Computed values

Task: estimate the DFT-r2SCAN result for tetragonal Ti₂VMo₂ [I4/mmm] (remark: the magnetic order is undecided).
Answer: total magnetic moment per atom 0.00 μB/atom

Task: estimate the DFT-r2SCAN result for monoclinic TaMoC [C2/m].
Answer: total magnetic moment per atom 0.00 μB/atom

Q: What does DFT-r2SCAN give for rock-salt cobalt(II) oxide?
A: The total magnetic moment per atom is 0.00 μB/atom.

Task: estimate the DFT-r2SCAN result for Ba2Pd(AsO4)2 [C2/m].
Answer: total magnetic moment per atom 0.00 μB/atom

Task: estimate the DFT-r2SCAN result for orthorhombic GaAlO₂ [Ima2].
Answer: total magnetic moment per atom 0.00 μB/atom

Task: estimate the DFT-r2SCAN result for orthorhombic Ca₂Pt₂Ag [Immm].
Answer: total magnetic moment per atom 0.00 μB/atom

Q: What does r2SCAN+rVV10 give for monoclinic BaGa₂Sb₂O₇ [C2]?
A: The total magnetic moment per atom is 0.00 μB/atom.

Q: What does DFT-r2SCAN give for orthorhombic Er₆Ni₂Sn [Immm] (remark: 4f moments left out)?
A: The total magnetic moment per atom is 0.00 μB/atom.

Task: estimate the DFT-r2SCAN result for tetragonal HfMn₃ [I4mm].
Answer: total magnetic moment per atom 0.00 μB/atom

Task: estimate the DFT-r2SCAN result for orthorhombic Ca₇Ga₃N₂ [Cmmm].
Answer: total magnetic moment per atom 0.00 μB/atom

Task: estimate the DFT-r2SCAN result for orthorhombic TcP₃ [Pnma].
Answer: total magnetic moment per atom 0.00 μB/atom

Task: estimate the DFT-HSE06 result for SrMg3SiN4 [Cm].
Answer: total magnetic moment per atom 0.00 μB/atom

Task: estimate the DFT-r2SCAN result for tetragonal Hf₂GaSb₃ [P4̄m2].
Answer: total magnetic moment per atom 0.00 μB/atom

Task: estimate the r2SCAN+rVV10 result for monoclinic IrSbSe₄ [P2₁/c].
Answer: total magnetic moment per atom 0.00 μB/atom

Task: estimate the DFT-r2SCAN result for Ni2Ru [C2/m].
Answer: total magnetic moment per atom 0.43 μB/atom

Q: What does HSE06+D3 give for Cd5TeS4 [I-4]?
A: The total magnetic moment per atom is 0.00 μB/atom.

Q: What does DFT-r2SCAN give for La5Au2 [C2/c]?
A: The total magnetic moment per atom is 0.00 μB/atom.

Q: What does DFT-r2SCAN give for tetragonal BaLaBi [I4/mmm] (remark: the magnetic order is undecided)?
A: The total magnetic moment per atom is 0.27 μB/atom.

Q: What does r2SCAN+D4 give for hexagonal GeTe₂ (germanium ditelluride) [P6₃/mmc]?
A: The total magnetic moment per atom is 0.00 μB/atom.

Q: What does DFT-r2SCAN give for orthorhombic Zr₃CBi [Cmcm]?
A: The total magnetic moment per atom is 0.00 μB/atom.

Q: What does DFT-r2SCAN give for ZrCuSiAs-type LaZnAsO?
A: The total magnetic moment per atom is 0.00 μB/atom.

Task: estimate the DFT-r2SCAN result for orthorhombic YCoSi₂ [Cmcm].
Answer: total magnetic moment per atom 0.00 μB/atom

Q: What does r2SCAN+rVV10 give for monoclinic CsAg₂Te₃ [P2₁/m]?
A: The total magnetic moment per atom is 0.00 μB/atom.

Q: What does DFT-r2SCAN give for CrCoB3 [Cmcm]?
A: The total magnetic moment per atom is 0.00 μB/atom.